DFT results

- SrTaIr (No. 129): DFT (r2SCAN) elastic constant C11 166 GPa, elastic constant C12 68.1 GPa, elastic constant C13 39.9 GPa, elastic constant C33 45.8 GPa, elastic constant C44 28.9 GPa, elastic constant C66 46.0 GPa
- BaGa₂UI₈ (No. 10): r²SCAN+U formation energy per atom -1.0 eV atom⁻¹
- EuCu3Fe4O12 (Im-3): r²SCAN+U modulus of rigidity (G) 98.0 GPa, tensile modulus 254 GPa, Poisson's ratio (μ) 0.30, density ρ 6.25 g cm⁻³, B 206 GPa, elastic anisotropy index Aᵁ 0.01
- Ni(SCN)₂ (No. 12): r²SCAN+rVV10 elastic constant C44 11.8 GPa, elastic constant C55 4.7 GPa, elastic constant C66 20.1 GPa, elastic constant C15 0.5 GPa, elastic constant C25 0.7 GPa, elastic constant C35 0.0 GPa